DFT results

optB86b-vdW gives Sc8In2AlGa (space group Imm2) a theoretical band gap of 0.00 eV.